First-principles data

At the ωB97X-D3(BJ) level, the transition state of the gas-phase ligand exchange Cu(P(CH3)3)(acac) + SiH2Cl2 → Cu(P(CH3)3)Cl + SiH2ClOC(CH3)(CHC(CH3)(O)) (singlet path; acac: acetylacetonate) shows a length of the Cu-O bond being cleaved of 2.02 Å, an order of the breaking copper-oxygen bond from Mayer analysis of 0.49, a length of the Si-Cl bond being cleaved of 2.30 Å, an order of the breaking silicon-chlorine bond from Mayer analysis of 0.74, a distance between the Cu and Cl atoms of the bond being made of 2.54 Å and a Cu–Cl Mayer bond order (forming bond) of 0.26.